With PET-OMat-S (machine-learned potential), we obtain for Co₆Pd (space group R3̄m) a VRH shear modulus G of 91.87 GPa, a VRH Young's modulus of 234.3 GPa, a C11 of 332.4 GPa, a C12 of 118.3 GPa, a C13 of 81.60 GPa and a C33 of 338.4 GPa.
Calculations on Sn on the Ge site (10-fold site) in LaGe₅ (space group Immm) (1 out of 20) with r2SCAN meta-GGA yield a density of states within about 0.4 eV of the Fermi energy of 0.392 states/eV per atom.
Calculations on a (110)-oriented Ti₃NbRu₄ surface (space group P4/mmm) (6.5 Å thick film) with HSE06 hybrid DFT yield a workfunction of 4.61 eV.
Calculations on a (110)-oriented Y₂PdGa surface (space group Fm3̄m) (5.0 Å thick film) with r2SCAN meta-GGA yield a workfunction of 3.27 eV.
Calculations on SrAg₂GeS₄ (space group I222) with r2SCAN meta-GGA yield a computed direct band gap of 1.015 eV.
With HSE06 hybrid DFT, we obtain for Zn on the In site (10-fold site) in BaIr₂In₉ (space group P6/mmm) (1 out of 18) a density of states within about 0.4 eV of the Fermi energy of 0.178 states/eV per atom.
With HSE06 hybrid DFT, we obtain for MgAl₂O₄ spinel (space group Fd3̄m) a VRH shear modulus G of 107.1 GPa, a VRH Young's modulus of 273.4 GPa, a C11 of 286.5 GPa, a C12 of 162.0 GPa, a C44 of 154.0 GPa and a Hill-averaged Poisson ratio of 0.276. Measurements on it find a shear modulus of 104 GPa (spinel, ceramic, hot-pressed, theoretically dense), a Young's modulus of 238 GPa (spinel, ceramic, 298 K), a C11 of 282 GPa (single crystal), a C12 of 153 GPa (cubic, single crystal), a C44 of 154.8 GPa (cubic, single crystal, 298 K) and a Poisson's ratio of 0.26 (spinel, ceramic, Raytran spinel).
With DFT (PBEsol), we obtain for a (100)-oriented Mg₃WRh₄ surface (space group I4/mmm) (4.3 Å thick film) (remark: doubtful) a density of states within about 0.2 eV of the Fermi energy of 0.495 states/eV per atom.
Calculations on Cl substituting for Br (2-fold site) in Ag2PbBr4 (space group C2/m) (1 in 16) with HSE06 hybrid DFT (remark: doubtful: it includes the strain energy of another functional's geometry) yield a ΔE_sub of -0.12 eV.
Calculations on Nb₂Ru (space group P3̄m1) with DFT-LDA yield a density of states within about 0.4 eV of the Fermi energy of 0.654 states/eV per atom.
Calculations on a (112̄0)-oriented MgSc₂O surface (space group R3m) (8.0 Å thick film) with r²SCAN+D3(BJ) yield an E_surf of 1.39 J m-2.
Calculations on a neutral H interstitial in C15 YbFe₂ (24-atom host supercell, Yb-rich regime) with MACE-MPA-0 (machine-learned potential) yield an energy of formation of -0.27 eV.
With DFT (PBEsol), we obtain for Ti₃Fe₂Ru₄Si₃ (space group Imm2) a volume of 12.5 A^3/atom.
With HSEsol, we obtain for the (11-20) surface of BaCa2Br6 (space group P-31m) (7.4 Å film) an ionisation energy of 7.67 eV.
Calculations on the (11-20) surface of Ba5Sr2 (space group R-3m) (10.2 Å film) with HSE06 hybrid DFT (remark: doubtful: it includes the strain energy of another functional's geometry) yield an E_surf of 0.31 J m-2.
With HSE06 hybrid DFT, we obtain for the (010) surface of PbCd2ZnSe4 (space group Cm) (10.6 Å film) a mean nearest-neighbor separation of 2.559 Å, a vertical distance between the film's topmost and bottommost nuclei of 9.314 Å and a minimum nearest-neighbour distance of 2.370 Å.